| crystal | symmetry | case | theory | remark | result | experiment |
|---|---|---|---|---|---|---|
| Al2 Hf1 Ni4 Sc1 | P$\bar{6}$m2 | - | HSEsol | - | C33 211.0 GPa; C44 44.35 GPa; isotropic Poisson ratio (VRH) 0.346; longitudinal sound velocity v$_{l}$ (polycrystalline) 5.406 km s⁻¹; polycrystalline shear wave velocity 2.624 km s⁻¹; Debye temperature (elastic) 364.6 K | - |
| Ba1 Ga3 H3 Ra2 Si3 | R3 | same cell size and shape as BaRa$_{2}$Al$_{3}$Si$_{3}$H$_{3}$ | DFT-PBEsol | - | C33 63.97 GPa; C44 41.49 GPa; isotropic Poisson ratio (VRH) 0.182; longitudinal sound velocity v$_{l}$ (polycrystalline) 4.083 km s⁻¹; polycrystalline shear wave velocity 2.546 km s⁻¹; Debye temperature (elastic) 301.6 K | - |
| C2 Ga1 W3 | P6$_{3}$/mmc | - | DFT-r2SCAN | - | C33 376.0 GPa; C44 120.7 GPa; isotropic Poisson ratio (VRH) 0.318; longitudinal sound velocity v$_{l}$ (polycrystalline) 5.267 km s⁻¹; polycrystalline shear wave velocity 2.722 km s⁻¹; Debye temperature (elastic) 392.2 K | - |
| LiRhSe2 | P-3m1 | at 4 GPa | DFT-r2SCAN | - | C33 86.18 GPa; C44 43.41 GPa; isotropic Poisson ratio (VRH) 0.277; longitudinal sound velocity v$_{l}$ (polycrystalline) 4.618 km s⁻¹; polycrystalline shear wave velocity 2.563 km s⁻¹; Debye temperature (elastic) 329.7 K | - |
| NiAs-type BaO | P6$_{3}$/mmc | - | BEEF-vdW | - | C33 159.1 GPa; C44 20.12 GPa; isotropic Poisson ratio (VRH) 0.315; longitudinal sound velocity v$_{l}$ (polycrystalline) 4.128 km s⁻¹; polycrystalline shear wave velocity 2.143 km s⁻¹; Debye temperature (elastic) 257.8 K | BaO (NaCl type, Fm-3m): Debye temperature 291 K (from elastic constants); BaO (rock salt, Fm-3m): Poisson's ratio 0.287 (296 K, adiabatic, Hill average of single-crystal constants, ultrasonic pulse), longitudinal speed of sound 4.523 km/s (298 K, adiabatic, Hill average of single-crystal constants, ultrasonic pulse), transverse speed of sound 2.43 km/s (polycrystal) |
| Ge1 Ir1 Nb1 | P$\bar{4}$2m | - | DFT-r2SCAN | - | C33 274.2 GPa; C44 70.75 GPa; isotropic Poisson ratio (VRH) 0.332; longitudinal sound velocity v$_{l}$ (polycrystalline) 5.116 km s⁻¹; polycrystalline shear wave velocity 2.563 km s⁻¹; Debye temperature (elastic) 324.9 K | - |
| Rb2CaMgAs2 | P-4m2 | - | DFT-r2SCAN | - | C33 38.99 GPa; C44 9.49 GPa; isotropic Poisson ratio (VRH) 0.260; longitudinal sound velocity v$_{l}$ (polycrystalline) 3.678 km s⁻¹; polycrystalline shear wave velocity 2.094 km s⁻¹; Debye temperature (elastic) 218.9 K | - |
| Mn1 Se4 Te1 Zn4 | I$\bar{4}$ | - | DFT-PBEsol | - | C33 79.29 GPa; C44 31.97 GPa; largest on-site spin moment 4.215 Bohr magnetons; isotropic Poisson ratio (VRH) 0.326; longitudinal sound velocity v$_{l}$ (polycrystalline) 4.135 km s⁻¹; polycrystalline shear wave velocity 2.102 km s⁻¹ | - |
| Ca2SiO4 | I4/mmm | at 16 GPa | DFT-r2SCAN | - | C33 446.2 GPa; C44 115.8 GPa; isotropic Poisson ratio (VRH) 0.267; longitudinal sound velocity v$_{l}$ (polycrystalline) 10.11 km s⁻¹; polycrystalline shear wave velocity 5.700 km s⁻¹; Debye temperature (elastic) 880.9 K | - |
| Co3Mo2Al | P4/mmm | - | DFT-PBEsol | - | C33 379.7 GPa; C44 178.0 GPa; isotropic Poisson ratio (VRH) 0.268; longitudinal sound velocity v$_{l}$ (polycrystalline) 6.935 km s⁻¹; polycrystalline shear wave velocity 3.902 km s⁻¹; Debye temperature (elastic) 563.7 K | - |
| Nb1 O5 Ta1 | P4/nmm | - | DFT-PBEsol | - | C33 176.6 GPa; C44 39.92 GPa; isotropic Poisson ratio (VRH) 0.324; longitudinal sound velocity v$_{l}$ (polycrystalline) 5.530 km s⁻¹; polycrystalline shear wave velocity 2.821 km s⁻¹; Debye temperature (elastic) 389.8 K | - |
| Ag4 Au1 | I4/m | - | DFT-r2SCAN | - | C33 134.9 GPa; C44 43.14 GPa; isotropic Poisson ratio (VRH) 0.377; longitudinal sound velocity v$_{l}$ (polycrystalline) 3.549 km s⁻¹; polycrystalline shear wave velocity 1.576 km s⁻¹; Debye temperature (elastic) 204.6 K | - |
| O6 Pd2 Ti1 | P$\bar{3}$1m | same cell size and shape as ZrPd$_{2}$O$_{6}$ | DFT-PBEsol | - | C33 184.4 GPa; C44 108.9 GPa; isotropic Poisson ratio (VRH) 0.248; longitudinal sound velocity v$_{l}$ (polycrystalline) 6.797 km s⁻¹; polycrystalline shear wave velocity 3.934 km s⁻¹; Debye temperature (elastic) 580.2 K | - |
| O3 Se1 Zn4 | I$\bar{4}$2m | - | DFT-PBEsol | - | C33 127.7 GPa; C44 51.75 GPa; isotropic Poisson ratio (VRH) 0.365; longitudinal sound velocity v$_{l}$ (polycrystalline) 5.295 km s⁻¹; polycrystalline shear wave velocity 2.439 km s⁻¹; Debye temperature (elastic) 340.1 K | - |
| Ga3 La1 Mg4 | P4/mmm | - | DFT-r2SCAN | - | C33 105.6 GPa; C44 42.19 GPa; isotropic Poisson ratio (VRH) 0.208; longitudinal sound velocity v$_{l}$ (polycrystalline) 5.105 km s⁻¹; polycrystalline shear wave velocity 3.100 km s⁻¹; Debye temperature (elastic) 361.0 K | - |
| Nb1 O5 Sb1 | P4/nmm | same cell size and shape as NbVO$_{5}$ | DFT-r2SCAN | - | C33 132.4 GPa; C44 45.57 GPa; isotropic Poisson ratio (VRH) 0.366; longitudinal sound velocity v$_{l}$ (polycrystalline) 5.808 km s⁻¹; polycrystalline shear wave velocity 2.667 km s⁻¹; Debye temperature (elastic) 376.8 K | - |
| Ca4BiSe2Cl | I4/mmm | - | DFT-PBEsol | - | C33 86.44 GPa; C44 20.45 GPa; isotropic Poisson ratio (VRH) 0.238; longitudinal sound velocity v$_{l}$ (polycrystalline) 4.267 km s⁻¹; polycrystalline shear wave velocity 2.503 km s⁻¹; Debye temperature (elastic) 274.6 K | - |
| Cr2 Fe1 N1 | P6$_{3}$/mmc | - | DFT-PBEsol | - | C33 576.6 GPa; C44 110.2 GPa; isotropic Poisson ratio (VRH) 0.297; longitudinal sound velocity v$_{l}$ (polycrystalline) 7.998 km s⁻¹; polycrystalline shear wave velocity 4.299 km s⁻¹; Debye temperature (elastic) 676.6 K | - |
| Ba2TlVO6 | R-3 | on the lattice of Ba2TlNbO6 | DFT-HSE06 | doubtful | C33 183.5 GPa; C44 42.66 GPa; isotropic Poisson ratio (VRH) 0.300; longitudinal sound velocity v$_{l}$ (polycrystalline) 4.850 km s⁻¹; polycrystalline shear wave velocity 2.591 km s⁻¹; Debye temperature (elastic) 351.1 K | - |
| Bi1 Cs1 H1 In1 | P3m1 | - | r2SCAN+rVV10 | - | C33 24.07 GPa; C44 14.96 GPa; isotropic Poisson ratio (VRH) 0.256; longitudinal sound velocity v$_{l}$ (polycrystalline) 2.616 km s⁻¹; polycrystalline shear wave velocity 1.498 km s⁻¹; Debye temperature (elastic) 155.1 K | - |
| Ni1 Si2 Ta2 | P4/mbm | - | DFT-PBEsol | - | C33 280.1 GPa; C44 149.7 GPa; isotropic Poisson ratio (VRH) 0.304; longitudinal sound velocity v$_{l}$ (polycrystalline) 5.574 km s⁻¹; polycrystalline shear wave velocity 2.956 km s⁻¹; Debye temperature (elastic) 407.2 K | - |
| SiSb4Se7 | P-3m1 | - | r2SCAN+rVV10 | - | C33 42.41 GPa; C44 21.69 GPa; isotropic Poisson ratio (VRH) 0.233 | - |
| Ba1 O9 Ta7 | P4/mmm | - | DFT-r2SCAN | - | C33 399.1 GPa; C44 120.9 GPa; isotropic Poisson ratio (VRH) 0.240; longitudinal sound velocity v$_{l}$ (polycrystalline) 6.058 km s⁻¹; polycrystalline shear wave velocity 3.543 km s⁻¹; Debye temperature (elastic) 499.9 K | - |
| Cu2 N2 Ti1 | P$\bar{3}$m1 | - | GAM | - | C33 172.2 GPa; C44 28.80 GPa; isotropic Poisson ratio (VRH) 0.326; longitudinal sound velocity v$_{l}$ (polycrystalline) 5.798 km s⁻¹; polycrystalline shear wave velocity 2.949 km s⁻¹; Debye temperature (elastic) 444.4 K | - |
| Cd4 Se1 Te3 | P3m1 | same cell size and shape as Cd$_{4}$STe$_{3}$ | DFT-PBEsol | - | C33 78.75 GPa; C44 10.85 GPa; isotropic Poisson ratio (VRH) 0.378; longitudinal sound velocity v$_{l}$ (polycrystalline) 3.352 km s⁻¹; polycrystalline shear wave velocity 1.484 km s⁻¹; Debye temperature (elastic) 157.4 K | - |
| BeHgSiSe4 | I-4 | on the lattice of BeHgGeSe4 | DFT-r2SCAN | - | C33 61.33 GPa; C44 32.93 GPa; isotropic Poisson ratio (VRH) 0.249; longitudinal sound velocity v$_{l}$ (polycrystalline) 3.692 km s⁻¹; polycrystalline shear wave velocity 2.135 km s⁻¹; Debye temperature (elastic) 243.6 K | - |
| Au1 Cs4 O2 Rb1 Se1 | P4/mmm | - | DFT-r2SCAN | - | C33 52.67 GPa; C44 6.02 GPa; isotropic Poisson ratio (VRH) 0.323; longitudinal sound velocity v$_{l}$ (polycrystalline) 2.679 km s⁻¹; polycrystalline shear wave velocity 1.370 km s⁻¹; Debye temperature (elastic) 137.5 K | - |
| Ba1 O6 P1 W1 | P312 | - | DFT-r2SCAN | - | C33 133.5 GPa; C44 36.08 GPa; isotropic Poisson ratio (VRH) 0.321; longitudinal sound velocity v$_{l}$ (polycrystalline) 5.543 km s⁻¹; polycrystalline shear wave velocity 2.847 km s⁻¹; Debye temperature (elastic) 396.0 K | - |
| Ge1 O3 Zn1 | R32 | - | DFT-PBEsol | - | C33 332.6 GPa; C44 68.48 GPa; isotropic Poisson ratio (VRH) 0.339; longitudinal sound velocity v$_{l}$ (polycrystalline) 6.856 km s⁻¹; polycrystalline shear wave velocity 3.387 km s⁻¹; Debye temperature (elastic) 528.5 K | - |
| C2 Sn2 Ti1 Zr3 | P3m1 | - | DFT-HSE06 | - | C33 254.2 GPa; C44 102.9 GPa; isotropic Poisson ratio (VRH) 0.239; longitudinal sound velocity v$_{l}$ (polycrystalline) 6.059 km s⁻¹; polycrystalline shear wave velocity 3.550 km s⁻¹; Debye temperature (elastic) 455.3 K | - |
| N1 Ni1 Pt1 Ru2 | P4/mmm | under an applied pressure of 10 GPa | DFT-HSE06 | - | C33 466.5 GPa; C44 107.0 GPa; isotropic Poisson ratio (VRH) 0.338; longitudinal sound velocity v$_{l}$ (polycrystalline) 6.140 km s⁻¹; polycrystalline shear wave velocity 3.036 km s⁻¹; Debye temperature (elastic) 448.6 K | - |
| Cr1 Mo1 Ni2 Ti4 | P4/mmm | - | DFT-r2SCAN | - | C33 286.7 GPa; C44 48.22 GPa; isotropic Poisson ratio (VRH) 0.351; longitudinal sound velocity v$_{l}$ (polycrystalline) 6.066 km s⁻¹; polycrystalline shear wave velocity 2.903 km s⁻¹; Debye temperature (elastic) 402.6 K | - |